DFT results

r²SCAN run on Na2AlSi3ON5 (Pc, monoclinic) finished: minimal coincident interface area (MCIA) with GaN(0001) at 2% tolerance = 53 Å², epitaxial strain on GaN(0001) (best simple match) = 14.0 %